First-principles data

With DD-RSH-CAM, we obtain for cubic N2H8AtCl (space group F-43m, #216) a calculated energy band gap of 5.98 eV.